Si0.5Ge0.5(100)-(2×1), with one H on each dimer atom, etch step H(g) → H (on its neighbour Si), with the surface's Ge-Si parted (the first reaction of H• near the Ge-Si back bond of (*Si)2GeH2; once the site has reacted with 1 H2), near the site: one Si atom starts bonded to Si at 2.36, Ge at 2.38, Ge at 2.39, Ge at 2.40 Å, 1.22 nm² cell
functional: r2SCAN+rVV10
remark: one random arrangement of the alloy
length of the newly formed Si-H bond in the product: 1.51 Å